Simulation summary

Formula & Symmetry & Functional & Result \\
\hline
Hf₅TaRu₄ & P4/mmm & r2SCAN & states at Fermi level with spin-orbit coupling 0.40 per eV per atom; cohesive energy with spin-orbit coupling 6.88 eV/atom \\
CaPd₂Ga₂ & I4/mmm & r2SCAN & interband ε2 (0.5 eV) 89; interband ε2 (0.75 eV) 51; interband ε2 (1 eV) 35; interband ε2 (1.25 eV) 23; interband ε2 (1.5 eV) 20; interband ε2 (2 eV) 11 \\
Hf2MoNi & P4/mmm & r2SCAN & states at the Fermi level 0.79 per eV per atom \\
Ba₆Te₅Se & C2/m & r2SCAN+rVV10 & field gradient Vzz (Se) 0.158 ×10²¹ V/m²; field gradient's asymmetry (Se) 0.02 \\
Sc₃HfPt₂ & Pmc2₁ & r2SCAN & plasma frequency 2.24 eV; rms Fermi velocity 2.17 ×10⁵ m/s; resistivity times mean free path 23.6 ×10⁻¹⁶ Ω m²; lowest plasma frequency 1.86 eV; highest plasma frequency 2.58 eV; resistivity times mean free path along best axis 18.5 ×10⁻¹⁶ Ω m² \\
In₃Ga₁₁ & Immm & r2SCAN & interband ε2 (0.5 eV) 255; interband ε2 (0.75 eV) 143; interband ε2 (1 eV) 103; interband ε2 (1.25 eV) 80; interband ε2 (1.5 eV) 54; interband ε2 (2 eV) 25 \\
Sr2CuN2 & I4/mmm & r2SCAN & nearest neighbours (Cu–N) 1.79 Å; nearest neighbours (Sr–N) 2.60 Å \\
Ba₄IrAuI₂ & P2/m & r2SCAN+rVV10 & electrons per atom (filled shells, I 5p) 5.7; band centre from the Fermi level (filled shells, I 5p) -4.59 eV \\